[PET-OMAD-S (machine-learned potential)] TaNbAu8 in Cmmm (remark: without LO-TO splitting): highest zone-center phonon frequency = 198 cm⁻¹
[LDA] Al2BiSbTe4 in P2/m, no. 10, at 2 GPa (remark: without LO-TO splitting): highest zone-center phonon frequency = 263 cm⁻¹
[PBEsol] ordered Cd0.8Hg0.2S0.6Te0.4 in R3m, no. 160, +2.25% shear strain between [11-20] and [1-100] (remark: without LO-TO splitting): highest zone-center phonon frequency = 284 cm⁻¹
[r2SCAN] ordered Mg0.5Cd0.5SiAs2 in I-4, no. 82 (remark: without LO-TO splitting): highest zone-center phonon frequency = 390 cm⁻¹
[PBEsol] AcKSe2 in R-3m, no. 166, on the lattice of AcTlSe2 (remark: without LO-TO splitting): highest zone-center phonon frequency = 147 cm⁻¹
[r2SCAN] Ti2Co in I4/mmm, at 2 GPa (remark: without LO-TO splitting): highest zone-center phonon frequency = 348 cm⁻¹
[GAM] V2Sn in I4/mmm, +2% biaxial strain in the (100) plane, other dimensions held (remark: without LO-TO splitting): highest zone-center phonon frequency = 291 cm⁻¹
[HSE06] ordered Mg0.4Cd0.6S0.8Se0.2 in R3m, no. 160 (remark: without LO-TO splitting): highest zone-center phonon frequency = 376 cm⁻¹
[EAM (force field)] TiCuPtAl in F-43m, no. 216 (remark: without LO-TO splitting): highest zone-center phonon frequency = 235 cm⁻¹
[PET-OMAD-S+D3(BJ) (machine-learned potential)] ordered BeHgS0.5Te1.5 in Pmm2, no. 25, -2% biaxial strain in the (001) plane (remark: without LO-TO splitting): highest zone-center phonon frequency = 525 cm⁻¹
[HSE06] SrZrSb in I4/mmm, no. 139 (remark: without LO-TO splitting): highest zone-center phonon frequency = 207 cm⁻¹
[SevenNet-0+D3(BJ) (machine-learned potential)] Ag2Bi2O2SSe in P4mm, no. 99 (remark: without LO-TO splitting): highest zone-center phonon frequency = 434 cm⁻¹